Task: estimate the r²SCAN+rVV10 result for AgSn2SeS3 (R-3m).
Answer: shear modulus 9.6 GPa, Young's modulus 26.7 GPa, hydrostatic bulk modulus 30.6 GPa and universal anisotropy index 5.0

Task: estimate the r²SCAN result for Ru2CuZn9 intermetallic (P4/mmm, #123).
Answer: shear modulus 53.5 GPa, Young's modulus 142 GPa, Poisson ratio 0.33, hydrostatic bulk modulus 138 GPa, universal anisotropy index 2.7 and bulk over shear modulus 2.58

Q: What does r²SCAN give for SrLaIr4 intermetallic (F-43m, #216)?
A: The shear modulus is 44.3 GPa, the Young's modulus is 123 GPa and the universal anisotropy index is 0.01.

Task: estimate the r²SCAN result for LaRhPdSb2 (P4/nmm).
Answer: shear modulus 26.2 GPa, Young's modulus 72.8 GPa, Poisson ratio 0.39 and universal anisotropy index 0.70